Q: What does Boltzmann equation in r2SCAN+U, with Gd's mass set to 45 give for Gd2MoO6 (C2/c) (temperature: 300, grain: 50, mass of: Gd, mass: 45.0) (remark: without scattering by spins)?
A: The κ_lat,b(300 K) from r²SCAN+U BTE calculations with the mass of one atomic species changed is 2.66 W/mK, the lattice thermal conductivity along the c axis at room temperature (BTE, r2SCAN+U, one element's mass altered) is 3.50 W/mK and the average lattice thermal conductivity for a grain size of 50 nm at room temperature (BTE, r2SCAN+U, atomic mass of one element changed) is 2.28 W/mK.